First-principles data

DFT-LDA run on TiRuRhAl (space group F-43m), +1.2% biaxial strain in the (110) plane finished: atomic volume = 13.6 A^3/atom
HSE06+BSE run on C10H6Ga2F4N4 (space group C2/m), +1.5% uniaxial strain along [001] finished: Eb (lowest direct exciton) = 1.485 eV, lowest bright exciton energy = 3.642 eV, index of refraction at 589 nm (excitons included) = 1.840
LDA+SOC run on C8H20AsLiO4 (space group C2/c), at 3 GPa finished: calculated Eg = 0.00 eV
MACE-MPA-0 (machine-learned potential) run on TaRuFeIn (space group F-43m) finished: K0 = 213 GPa
DFT (PBEsol) run on Pd2HfGe2 (space group I4/mmm) finished: formation energy per atom = -0.52 eV atom⁻¹
DFT-LDA run on SrNiMnGe2 (space group I-4m2), -1.5% biaxial strain in the (110) plane finished: density of states N(E) averaged over approximately EF ± 0.2 eV = 0.870 states/eV per atom, spin polarization P close to the Fermi level = -6.21 %, maximum atom-resolved spin moment = 2.178 Bohr magnetons
r2SCAN meta-GGA run on Lu2ScO2 (space group I4/mmm), on the lattice of Lu2BiO2 finished: density of states N(E) averaged over approximately EF ± 0.2 eV = 1.080 states/eV per atom, C11 = 135.0 GPa, C12 = 92.19 GPa, C13 = 52.70 GPa, C33 = 28.77 GPa, C44 = 39.92 GPa
PET-OMat-S (machine-learned potential) run on CePtZn2 (space group Cmcm) finished: formation energy per atom = -0.68 eV atom⁻¹